First-principles data

We ran rev-vdW-DF2 on NaMnAs in #129 (remark: not the ground state) and found that its density is 4.781 g/cm³, its mean distance to the nearest neighbour is 2.584 Å, its lattice constant a is 3.826 Å, its lattice constant c is 7.253 Å and its mean distance from the Na site to its 12 nearest neighbours is 3.166 Å. When NaMnAs (Cu2Sb type, P4/nmm) is measured, the density is 4.09 g/cm³ (measured density).
We ran r²SCAN on NiAgCuAl in #47 and found that its density is 8.124 g/cm³, its mean distance to the nearest neighbour is 2.587 Å, its lattice constant a is 3.535 Å, its lattice constant b is 3.779 Å, its lattice constant c is 3.933 Å and its mean distance from the Ni site to its 12 nearest neighbours is 2.653 Å.
We ran r²SCAN on SnCd4Te5 in #160 and found that its density is 5.386 g/cm³, its mean distance to the nearest neighbour is 2.861 Å, its lattice constant a is 4.639 Å, its lattice constant c is 59.88 Å and its mean distance from the Sn site to its 4 nearest neighbours is 3.118 Å.
We ran HSE06 on Cs2CdSnTeSe3 in #8 and found that its density is 4.918 g/cm³, its mean distance to the nearest neighbour is 2.876 Å, its lattice constant a is 7.306 Å, its lattice constant b is 12.90 Å, its lattice constant c is 7.169 Å and its β of the conventional cell is 120.5 °.
We ran r²SCAN on MoAg4 in #87 and found that its density is 10.04 g/cm³, its mean distance to the nearest neighbour is 2.902 Å, its lattice constant a is 6.535 Å, its lattice constant c is 4.086 Å and its mean distance from the Ag site to its 12 nearest neighbours is 2.912 Å.
When C4MnNTe5 in #15 is calculated with rVV10, the density is 4.689 g/cm³, the mean distance to the nearest neighbour is 1.734 Å, the lattice constant a is 11.53 Å, the lattice constant b is 7.235 Å, the lattice constant c is 13.62 Å and the β of the conventional cell is 109.6 °.
When Na2ScCoO4 in #10 is calculated with r²SCAN, the density is 4.246 g/cm³, the mean distance to the nearest neighbour is 2.095 Å, the lattice constant a is 5.159 Å, the lattice constant b is 3.036 Å, the lattice constant c is 5.629 Å and the β of the conventional cell is 108.4 °.
When Ni2C in #58 is calculated with PBEsol, the density is 7.768 g/cm³, the mean distance to the nearest neighbour is 1.898 Å, the lattice constant a is 4.085 Å, the lattice constant b is 4.681 Å, the lattice constant c is 2.893 Å and the mean distance from the Ni site to its 3 nearest neighbours is 1.898 Å.
We ran PBEsol on InGaNSb in Pmmm and found that its density is 7.149 g/cm³, its mean distance to the nearest neighbour is 2.624 Å, its lattice constant a is 3.707 Å, its lattice constant b is 3.715 Å, its lattice constant c is 5.402 Å and its mean distance from the N site to its 12 nearest neighbours is 3.059 Å.
When Rb2AgCrI6 in #164 (magnetic moments reversed on every other (10-10) plane) is calculated with r²SCAN, the density is 4.481 g/cm³ and the mean distance to the nearest neighbour is 3.021 Å.
When Ca2ScBiSn2O9 in #65 is calculated with r²SCAN, the density is 5.995 g/cm³, the mean distance to the nearest neighbour is 2.124 Å, the lattice constant a is 5.679 Å, the lattice constant b is 17.25 Å, the lattice constant c is 4.046 Å and the mean distance from the Ca site to its 12 nearest neighbours is 2.869 Å.
When Ag2HgGeS2Te2 in Aem2 is calculated with r²SCAN, the density is 6.090 g/cm³, the mean distance to the nearest neighbour is 2.477 Å, the lattice constant a is 8.637 Å, the lattice constant b is 8.802 Å and the lattice constant c is 11.60 Å.